Calculations on Cu4AlGaS6 (Cm, No. 8) (biaxially strained by -1.2% in the (001) plane) with HSE06 yield a density of states N(E) averaged over approximately EF ± 0.4 eV of 0.394 states/eV per atom, a strain-induced change in total energy of 2.410 meV/atom and a mean biaxial stress (tension positive) of -1.704 GPa.
Calculations on Pd2NiSn4 (R-3m) with PBEsol+DMFT yield a computed electronic band gap of 0.00 eV.
With r2SCAN, we obtain for Zn4VPN6 (Cm, No. 8) an electron effective mass of 1.13 m_e.
With r2SCAN, we obtain for BaPdSnSi2 (I4mm, No. 107) a volume per atom of 22.5 A^3/atom.